Simulation summary

PBEsol on r2SCAN+rVV10 geometries gives a perovskite superlattice with SrTiO3 and LaAlO3 layered parallel to the (110) plane (3 and 1 cation planes in turn, stress-free, space group Pmma, pseudocubic axes a ≤ b) (remark: not checked against measurements) a mean Born effective charge of O along a of -2.98 e, a mean Born effective charge of O along b of -2.98 e and a mean Born effective charge of O along c of -3.01 e. r2SCAN+rVV10 gives one H2O molecule in silicon-rich hydrogenated amorphous silicon nitride (SiN:H) with 13% H (modelled as Si52N56H16) (at one cell's lowest site, centred 2.38 Å from the nearest atom of the undisturbed glass, closest contact H to N 2.06 Å, at rest) (remark: the glass is a bond-switching model; for the intact gas, which may also react with the glass) a harmonic wavenumber of the guest with the glass held still (7th highest mode) of 170 cm-1, a harmonic wavenumber of the guest with the glass held still (8th highest mode) of 130 cm-1 and a harmonic wavenumber of the guest with the glass held still (9th highest mode) of 100 cm-1. DFT (r2SCAN) predicts that a Ga atom (bonded to 4 O; 3.86 Å from the defect) at an O vacancy holding one H (charge +1; as H on metal; the missing O was bonded to 2 In, 1 Ga and 1 Zn; nearest metals Ga at 1.7 Å, Zn at 2.0 Å, In at 2.6 Å, In at 2.9 Å and Ga at 3.2 Å) in amorphous InGaZnO4 of low density (5.53 g/cm³) (remark: such values missed their lab check; a learned potential made the glass) has a quadrupole coupling C_Q of ⁷¹Ga of -7.3 MHz and a field-gradient asymmetry η of 0.54. rev-vdW-DF2 gives the reaction RuCp2* → Ru(Cp)* + (Cp)* on Ru(10-11) (remark: this method missed its lab check; the saddle is mainly another motion than the bond's breaking) an activation barrier from the adsorbed reactant of 1.25 eV and an energy of the transition state relative to the gas-phase reactant of -0.10 eV. DFT (r2SCAN) gives Y on Zr's site in rock-salt ZrN [Fm-3m] (remark: not checked against measurements) an isotropic principal value of the elastic dipole (positive if it expands the crystal) of 6.7 eV. DFT (r2SCAN) predicts that interstitial F complexed with F replacing N (F_{i}–F_{N}) in wurtzite GaN (charge +1, atom: F with 2 Ga at 1.92 to 1.93 Å and 1 F at 2.13 Å, part of the defect) has a Bader charge of F (ground state) of -0.80 e. ωB97M(2)//PBE0-D3(BJ) gives the gas-phase reaction GaF3(C2H4) → GaF3 + C2H4 (remark: this method missed its lab check) a bond dissociation enthalpy at 298 K of 66.8 kJ/mol. r2SCAN ΔSCF on r2SCAN+rVV10 geometries predicts that a Xe atom (no bond to the surface) of reacted XeF2 (split into Xe (with no bond to the surface), CH3F (with CH3 from the slab, with no bond to the surface) and F (on Si)) on amorphous SiO2 with 4.1 Si-CH3 per nm² (coverage 0.69 per nm²) (remark: not checked against measurements; one small patch, and a learned potential made the glass; other products may be lower) has a core-level Xe 3d5/2 binding-energy shift (relative to Xe bonded to 2 F in gaseous XeF2) of -4.45 eV, an initial-state part of the Xe 3d5/2 shift (relative to Xe bonded to 2 F in gaseous XeF2) of -3.66 eV and a final-state (screening) part of the Xe 3d5/2 shift (relative to Xe bonded to 2 F in gaseous XeF2) of -0.79 eV. DFT (r2SCAN) gives the Σ9 (114)[1-10] symmetric tilt grain boundary in CsCl-type NiAl (remark: not checked against measurements) a work of separation of 3.75 J/m². HSE06 on r2SCAN geometries predicts that the F-43m InP host with silicon incorporated at 3.12% of the phosphorus lattice positions (6.1×10²⁰ cm⁻³) (neutral dopants in a periodic supercell, lattice constants fixed at the undoped r2SCAN+rVV10 values, without SOC) (remark: this method missed its lab check) has a theoretical change in the band gap (undoped host with as many holes in jellium) of -0.007 eV, a rise of the absorption edge (undoped host with as many holes in jellium) of 0.332 eV, an optical effective mass (undoped host with as many holes in jellium) of 0.495 m_e and a unscreened plasma energy (undoped host with as many holes in jellium) of 1.31 eV. rev-vdW-DF2 gives bond cleavage in SiH2Cl2* giving SiHCl2* + H* on Si-terminated C54-TiSi2(111) after preadsorption of 10.3 Cl atoms nm⁻² (1.36 nm² of surface per periodic cell) (remark: not checked against measurements; the surface itself rearranges; the layer rearranges into a lower form than its reference; an adsorbed state may be short-lived; the layer rearranges into a higher form than its reference, and a lower one may exist; the layer has a lower arrangement that the search missed; may include a further rebuilding of the surface) a reaction energy (each species adsorbed separately) of -0.17 eV. DFT (r2SCAN) gives WSi2 [I4/mmm] (C11b, [100](010) shear, all other σij = 0) (remark: past the first instability in r2SCAN) a stiffness of the softest long-wavelength acoustic wave (at 17.5% shear strain) of 77.7 GPa, a stiffness of the softest long-wavelength acoustic wave (at 21% shear strain) of -797.1 GPa and a stiffness of the softest long-wavelength acoustic wave (at 24.5% shear strain) of -11.8 GPa. PBEsol ΔSCF on r2SCAN+rVV10 geometries gives a Cl atom (in Cl3Hf; bonded to Hf; Cl-Hf 2.28 Å) of the adsorbed product of the step HfCl4 → HfCl3* + Cl* on bare (110) face of InP (surface coverage 0.68 nm⁻²) (remark: its lab check passed, but had no case like this; the product may have lower forms) a core-level Cl 2p3/2 binding energy (from the vacuum level of the adsorbate-free surface, calibrated to one measured line) of 204.65 eV. PW6B95-D3(BJ)//ωB97X-D3(BJ) predicts that an intermediate of the gas-phase ligand exchange RhCl(PF3)2 + Al(CH3)3 → Rh(CH3)(PF3)2 + Al(CH3)2Cl (singlet, with both the old and the new bonds) (remark: not checked against measurements) has an enthalpy at 298 K relative to the separated reactants of -168.7 kJ/mol. transition-state theory on ωB97M-V//r2SCAN+rVV10 predicts that 1,2-ethanedithiol adsorbed on non-crystalline Si3N4 with 4.3 surface NH2 and 4.3 surface NH per square nanometer (lateral cell area 1.16 nm², under 10 Pa of gas) (remark: not checked against measurements; one patch of a glass that a learned potential made; the slab has a lower form) has a log10 of the equilibrium fractional coverage by the intact molecule, ignoring reactions (250 °C) of -5.3. r2SCAN+rVV10 gives the reaction RuO4 → RuO3* + O* at a full inhibitor layer of benzotriazole (bound by benzotriazole → C6H4N3* + ½ H2; 4.7 per nm²) on bare (111) face of copper (cell footprint 1.48 nm²) (remark: not checked against measurements; the inhibitors move aside, over an unknown barrier; the top may be a constrained point on the way into the layer) a transition-state energy (relative to the separated reactants) of 0.61 eV and a shift of the transition-state energy by the inhibitor (inhibited less uninhibited surface, each at its best site) of 3.42 eV. rev-vdW-DF2 with spin-orbit coupling gives R-type (parallel) bilayer InSe with the stacking sequence AbbA BccB (planes listed from the bottom, A/B/C for anions, doped via symmetric top and back gates, Fermi-Dirac smearing of 300 K, atomic coordinates frozen) (remark: not checked against measurements; rough if the carriers fill a light pocket) a Fermi level minus the valence band maximum with 3×10¹³ holes per cm² of 20 meV, a Fermi level minus the valence band maximum with 1×10¹³ holes per cm² of 53 meV, a Fermi level minus the valence band maximum with 0.3×10¹³ holes per cm² of 86 meV, a Fermi level minus the conduction band minimum with 0.3×10¹³ electrons per cm² of 59 meV, a Fermi level minus the conduction band minimum with 1×10¹³ electrons per cm² of 136 meV and a Fermi level minus the conduction band minimum with 3×10¹³ electrons per cm² of 382 meV. PBE0-D3(BJ)/SMD//B3LYP-D4 predicts that the reaction of HF2⁻ with the cyclic SiF2O(SiH2O)2 cluster in water (strained SiO2 model, breaking the Si–O bond of SiF2-O) (explicit solvation by 3 further H2O, 1 mol/L etchant, second pathway other than the lowest identified, proceeding associatively) (remark: this method missed its lab check) has a Gibbs energy barrier at 25 °C (largest rise from the reactants or any minimum reached first) of 30.6 kJ/mol. r2SCAN + T-matrix and Boltzmann transport predicts that interstitial H (H_{i}) in c-BN (zero net charge, N↑ − N↓ = 1) (remark: this method missed its lab check; leaves out scattering by the defect's spin or reorientation) has a lattice thermal conductivity at 300 K (1e17 defects/cm³) of 814 W/(m K), a lattice thermal conductivity at 300 K (1e18 defects/cm³) of 808 W/(m K), a lattice thermal conductivity at 300 K (1e19 defects/cm³) of 755 W/(m K), a lattice thermal conductivity at 300 K (1e20 defects/cm³) of 534 W/(m K) and a lattice thermal conductivity at 300 K (1e21 defects/cm³) of 260 W/(m K). binary-encounter-Bethe (BEB) theory on Hartree-Fock orbitals with an ωB97M-V threshold predicts that gaseous Rh(C2H4)2 (name: bis(ethylene)rhodium) (remark: not checked against measurements; Hartree-Fock's electronic state may differ from DFT's) has a total electron-impact ionization cross section at 50 eV of 16.5 Å², a total electron-impact ionization cross section at 70 eV of 17.3 Å², a total electron-impact ionization cross section at 100 eV of 16.9 Å², a total electron-impact ionization cross section at 200 eV of 13.5 Å², a total electron-impact ionization cross section at 500 eV of 8.02 Å² and a total electron-impact ionization cross section at 1000 eV of 4.88 Å². r2SCAN+rVV10//rev-vdW-DF2 predicts that SiCl2I2* → SiClI2* + Cl* on Ni/Si-terminated NiSi(111) (remark: not checked against measurements) has a reaction energy (each species adsorbed separately) of -1.84 eV. DFT (r2SCAN) gives interstitial H complexed with N replacing C (H_{i}–N_{C}) in 4H-SiC (4H polytype, charge 0, Cs symmetry, atom: the defect's H, with 3 Si as neighbours) a single-atom (Einstein) wavenumber (stiffest axis, with all other atoms held) of 1726 cm-1, a single-atom (Einstein) wavenumber (middle axis, with all other atoms held) of 1486 cm-1 and a single-atom (Einstein) wavenumber (softest axis, with all other atoms held) of 1301 cm-1. r2SCAN on r2SCAN+rVV10 geometries gives a surface N atom (bonded to 3 Al, and to Zr of the adsorbate; level with the adsorbate-free surface's top heavy atom; one of 2 alike) beside intact adsorbed ZrCl4 on bare (10-10) face of AlN (surface coverage 1.08 nm⁻²) a Bader charge of N (ground state) of -2.11 e and a Bader charge of N (with the core hole, counting its charge) of -1.65 e. r2SCAN+rVV10 predicts that one Rh atom on free-standing pristine graphene, at 4% biaxial tension (remark: not checked against measurements) has a barrier to pass through the sheet from where it lands of 6.55 eV.